Within hybrid DFT (HSE06), Ba4SiP in P4/mmm, #123 is found to have a volume of 40.1 Å³/atom. Within mBEEF, BaGa2H2 in P-3m1, #164 is found to have a formation enthalpy of -0.49 eV per atom. nickel metasilicate (NiSiO3) in R-3, #148 (uniaxial [0001] strain of -2.25%) was studied in PBEsol+U+SOC, where its largest on-site spin moment equals 1.752 μB and its largest magnitude of the atomic orbital moment μ_L equals 0.172 μB. Within hybrid DFT (HSE06), CaLaAuCu in Amm2 is found to have a volume of 26.1 Å³/atom. Ba4Mg2BiAsSb2 in Pm was studied in DFT (r2SCAN), where its CBM effective mass equals 0.44 m_e. Within rVV10, InSbSe3 in Cmc2_1, #36 (uniaxial ε_[100] = +3%, ε_⊥ = 0) (remark: without LO-TO splitting) is found to have a highest optical phonon frequency at Γ of 197 1/cm. Sn2Pb2SeTe3 in R3m, #160 was studied in r2SCAN+rVV10, where its CBM effective mass equals 0.13 m_e. La4GePTe2 in P2/m, #10 was studied in hybrid DFT (HSE06), where its volume equals 31.5 Å³/atom. Within HSE06+D3(BJ), Bi2Se5 in C2/m, #12 is found to have a calculated bandgap of 0.00 eV. Ba2SrW2O9 in R-3m, #166 (shear strain of +3.38% between the [1-100] and [0001] directions) was studied in SOGGA11, where its calculated direct gap E_g,dir equals 3.040 eV. cuprite (red copper oxide) ((111) plane strained biaxially by +3%) was studied in GLLB-SC, where its calculated bandgap equals 1.00 eV. As measured, unstrained Cu2O (Pn-3m) has a band gap of 2.1 eV (298 K). zinc silicon diarsenide (ZnSiAs2) in Pna2_1, #33 was studied in DFT (r2SCAN), where its volume equals 21.5 Å³/atom. Within DFT (PBEsol), Mg2Zr2Zn in I4/mmm, #139 is found to have a lowest q = 0 optical phonon frequency ν_opt (minus sign if imaginary) of 92.25 1/cm. Ta2CrFe in Fm-3m, #225 ((001) plane strained biaxially by +1%) was studied in r2SCAN+rVV10, where its calculated bandgap equals 0.00 eV. Within DFT (r2SCAN), ZrCu2Ni2Ga in Imm2, #44 ((001) plane strained biaxially by +0.5%) is found to have a maximum first-shell bond length around gallium of 2.998 Å and a relative change in the (001) interplanar spacing of -0.615 %. Within WC, VFePt2 in P4/mmm, #123 (remark: doubtful: it includes the strain energy of another functional's geometry) is found to have a formation enthalpy of -0.41 eV per atom. CsRbSnBrCl3I2 in C2 was studied in DFT (PBEsol), where its bulk modulus B equals 10 GPa. Within PET-OMat-S (machine-learned potential), ordered Ga0.125Al0.875N in Cmmm, #65 ((001) plane strained biaxially by -2%) is found to have a strain energy per atom of 13.28 meV per atom and a direction-averaged in-plane stress σ_ip (positive for tension) of -12.59 GPa. Within DFT (r2SCAN), Hf6NiPt in Pm-3, #200 is found to have a volume of 19.1 Å³/atom. BeCu2Cl4 in I-42m, #121 (external pressure of 16 GPa) was studied in PBEsol+D3(BJ), where its volume equals 14.7 Å³/atom. IrLiIn2 in Fm-3m, #225 (keeping the IrRhIn2 lattice) was studied in DFT (r2SCAN), where its electrical resistivity at 300 K equals 8.4 μΩ-cm. Within hybrid DFT (HSE06), CdSc3N in Pm-3m, #221 (keeping the MgSc3N lattice) is found to have a calculated bandgap of 0.00 eV. Within r2SCAN+SOC, Fr2LuAgBr6 in Fm-3m is found to have a volume of 35.3 Å³/atom. Within DFT (r2SCAN), Na2HgSiS2Se2 in C2 is found to have a CBM effective mass of 0.22 m_e. Within DFT (PBEsol), HfPd2Al in I4/mmm, #139 is found to have a density of states within about 0.4 eV of the Fermi energy of 0.541 states/eV per atom and an energy per atom referenced to the Fm-3m structure of 0.46 meV per atom. stannite-type Cu2ZnSiTe4 ((100) plane strained biaxially by -2.4%) was studied in DFT (PBEsol), where its volume equals 25.4 Å³/atom. GaBNAs in P-6m2 was studied in r2SCAN+D3(BJ), where its m_h* (harmonic average over directions) equals 0.190 m_e. Cs4SnPb3Sb4 in P3m1 was studied in DFT (PBEsol), where its CBM effective mass equals 0.21 m_e. Within PET-OMat-S (machine-learned potential), InGa5Sb4As2 in P1, #1 is found to have a lowest q = 0 optical phonon frequency ν_opt (minus sign if imaginary) of 40.13 1/cm. Within DFT (r2SCAN), W3Ti in Pm-3n is found to have a density of states within about 0.2 eV of the Fermi energy of 1.045 states/eV per atom, an isotropic shear modulus μ (Hill approximation) of 101.6 GPa, an E_VRH of 269.2 GPa, a C11 of 503.3 GPa, a C12 of 133.5 GPa and a C44 of 66.41 GPa. Li2GeF6 in P-31m was studied in DFT (PBEsol) (remark: without LO-TO splitting), where its highest optical phonon frequency at Γ equals 591 1/cm. Within PET-OMat-S (machine-learned potential), Ti4CuZn in P4/mmm, #123 is found to have a lowest q = 0 optical phonon frequency ν_opt (minus sign if imaginary) of 111.0 1/cm.